Computed values

According to rev-vdW-DF2, the reaction Mo(C6H6)2(g) + 4 SiH2I2(g) → MoSi2(s) + 2 C6H6(g) + 2 SiI4(g) + 4 H2(g) (remark: this method missed its lab check, putting depositions too far uphill) has a ΔE_elec of reaction of -3.27 eV, a free energy of reaction, ΔG_r, at 200 °C and a partial pressure of 1 bar for each gas of -4.70 eV, a free energy of reaction, ΔG_r, at 300 °C and a partial pressure of 1 bar for each gas of -4.98 eV and a free energy of reaction, ΔG_r, at 400 °C and a partial pressure of 1 bar for each gas of -5.26 eV.
At the r2SCAN+rVV10//rev-vdW-DF2 level, the reaction Co(iPr-amd)2(g) + 4 SiH3Cl(g) → CoSi2(s) + 2 HiPr-amd(g) + 2 SiCl2(g) + 5 H2(g) (HiPr-amd: N,N'-diisopropylacetamidine, iPr-amd: N,N'-diisopropylacetamidinate) (remark: this method missed its lab check, putting depositions too far uphill) shows a ΔE_elec of reaction of 0.34 eV, a free energy of reaction, ΔG_r, at 200 °C and a partial pressure of 1 bar for each gas of -2.22 eV, a free energy of reaction, ΔG_r, at 300 °C and a partial pressure of 1 bar for each gas of -2.73 eV and a free energy of reaction, ΔG_r, at 400 °C and a partial pressure of 1 bar for each gas of -3.24 eV.